| Compound | Symmetry | Method | Remark | Calculated band gap [eV] |
|---|---|---|---|---|
| Mg2Ni3Si Laves phase | - | DFT-r2SCAN | - | 0.00 |
| MgSb2Se4 | Fd-3m | DFT-HSE06 | - | 1.31 |
| TmCu4Ag | F-43m | DFT-r2SCAN | 4f levels left out | 0.00 |
| CsZrSnF7 | P-1 | DFT-r2SCAN | - | 4.78 |